DFT results

crystal, symmetry, method, ⟨ωp⟩ [eV]
SnRh₄Mn₂Sb, R3̄m, "r2SCAN, from the Fermi surface", 4.54
Cu₂CaSi₂, I4/mmm, "r2SCAN, from the Fermi surface", 5.96
Al₄ZrC₄, P3̄m1, "r2SCAN+rVV10, from the Fermi surface", 0.78
InPd₂Ti₂, P4/mbm, "r2SCAN, from the Fermi surface", 3.62
Th₂RbSe₆, Immm, "r2SCAN+rVV10, from the Fermi surface", 3.99
PbTl₅SrH, P4/nmm, "r2SCAN+rVV10, from the Fermi surface", 4.99
MgLi₆O, R3̄m, "r2SCAN+rVV10, from the Fermi surface", 4.17
Pt₂NdB₂C, I4/mmm, "r2SCAN+rVV10, from the Fermi surface", 5.09
FeIr, Pm-3m, "r2SCAN, from the Fermi surface", 2.11
Y2Tl5O2, I4/mmm, "r2SCAN+rVV10, from the Fermi surface", 5.04
NiNb₄B, P4/mcc, "r2SCAN+rVV10, from the Fermi surface", 2.54
Hf₃NaN₄, R3̄m, "r2SCAN, from the Fermi surface", 3.38